Simulation summary

Task: estimate the r2SCAN+U result for PuCs<sub>2</sub>O<sub>2</sub>Br<sub>4</sub> (space group P2<sub>1</sub>/c).
Answer: field gradient Vzz (Cs) 1.83 ×10²¹ V/m², field gradient's asymmetry (Cs) 0.72, quadrupole coupling size (Cs) 0.151 MHz, highest NQR line (Cs) 0.031 MHz, field gradient Vzz (O) 2.83 ×10²¹ V/m² and field gradient's asymmetry (O) 0.15

Q: What does HSE give for cubic double perovskite MoCaBa<sub>2</sub>O<sub>6</sub>?
A: The calculated least direct gap is 3.51 eV and the calculated band gap with spin-orbit coupling is 3.46 eV.